Calculated properties

We ran r2SCAN on the (100) facet of tetragonal AlAgMg$_6$ [I4/mmm, no. 139] (film 4.5 angstroms in thickness) and found that its mean distance to the closest neighbouring atom is 2.881 Å, its film thickness (nucleus to nucleus) is 2.837 Å and its minimum interatomic distance is 2.745 Å.
We ran PBEsol on the (100) facet of triclinic Bi$_2$HgSn$_2$ [P-1, no. 2] (film 8.8 angstroms in thickness) and found that its mean distance to the closest neighbouring atom is 3.073 Å, its film thickness (nucleus to nucleus) is 7.581 Å and its minimum interatomic distance is 3.027 Å.
We ran r2SCAN on the (110) facet of tetragonal Pd$_2$Zr$_3$Hf [P4mm, no. 99] (film 9.3 angstroms in thickness) and found that its mean distance to the closest neighbouring atom is 2.760 Å, its film thickness (nucleus to nucleus) is 6.940 Å and its minimum interatomic distance is 2.672 Å.
When a film, in (100) orientation, of AlGaZn$_2$Ca (t$_{film}$ ≈ 10 Å, surface ∥ parent {100}_tet, Cd replacing the outermost Al) is calculated with PBEsol, the mean distance to the closest neighbouring atom is 2.625 Å, the distance between the outermost atomic planes is 8.594 Å and the substituent–host nearest-neighbor distance in the film is 2.642 Å.